First-principles data

DFT-LDA predicts that tetragonal TiSi3C4 (space group P-4m2) (+1% biaxial strain in the (001) plane) has a hole mass (harmonic mean over directions) of 0.688 m_e.
rSCAN predicts that rhombohedral ScGaN2 (space group R3m) (on the lattice of ScInN2) has a hole mass (harmonic mean over directions) of 0.793 m_e.